Compound; Symmetry; Functional; Result
HfZr6In5; P2/m; DFT-r2SCAN; (ρλ)_max (worst transport axis) 28.2 ×10⁻¹⁶ Ω m²
CrFe4Rh5 intermetallic; P4/mmm, tetragonal; DFT-r2SCAN; "(ρλ)_max (worst transport axis) 27.8 ×10⁻¹⁶ Ω m²; spin polarization of the current 41 %"
terbium iridium germanide TbIr2Ge2; P4/nmm, tetragonal; DFT-r2SCAN; (ρλ)_max (worst transport axis) 46.9 ×10⁻¹⁶ Ω m²
La2AgAl7 intermetallic; P-4m2, tetragonal; DFT-r2SCAN; (ρλ)_max (worst transport axis) 51.3 ×10⁻¹⁶ Ω m²
Ti3NbCo intermetallic; C2/m, monoclinic; DFT-r2SCAN; "(ρλ)_max (worst transport axis) 22.6 ×10⁻¹⁶ Ω m²; spin polarization of the current -8 %"
TbFe4Al8 intermetallic; I4/mmm, tetragonal; DFT-r2SCAN; "(ρλ)_max (worst transport axis) 25.8 ×10⁻¹⁶ Ω m²; spin polarization of the current 19 %"
Ac3Cu2CoO9; P-3m1; r2SCAN+U; (ρλ)_max (worst transport axis) 115 ×10⁻¹⁶ Ω m²
PrPt intermetallic; Cmcm, orthorhombic; DFT-r2SCAN; (ρλ)_max (worst transport axis) 18.9 ×10⁻¹⁶ Ω m²
Fe5Sn intermetallic; C2/m, monoclinic; DFT-r2SCAN; "(ρλ)_max (worst transport axis) 13.1 ×10⁻¹⁶ Ω m²; spin polarization of the current 61 %"
Sr2Pd6In intermetallic; C2/m, monoclinic; DFT-r2SCAN; (ρλ)_max (worst transport axis) 28.4 ×10⁻¹⁶ Ω m²
W5Mo4; C2/m; DFT-r2SCAN; (ρλ)_max (worst transport axis) 8.87 ×10⁻¹⁶ Ω m²
NbRh5Ga4; P4/mmm; DFT-r2SCAN; (ρλ)_max (worst transport axis) 20.4 ×10⁻¹⁶ Ω m²
Ti2VMo6 intermetallic; C2/m, monoclinic; DFT-r2SCAN; "(ρλ)_max (worst transport axis) 12.3 ×10⁻¹⁶ Ω m²; spin polarization of the current 9 %"
Cu2GaSe2S; Cc, monoclinic; DFT-r2SCAN; (ρλ)_max (worst transport axis) 36.2 ×10⁻¹⁶ Ω m²
lanthanum nickel zirconium sulfide La2NiZrS5; Cmc21, orthorhombic; DFT-r2SCAN; (ρλ)_max (worst transport axis) 896 ×10⁻¹⁶ Ω m²
Zr6AgZn5 intermetallic; Immm, orthorhombic; DFT-r2SCAN; (ρλ)_max (worst transport axis) 27.5 ×10⁻¹⁶ Ω m²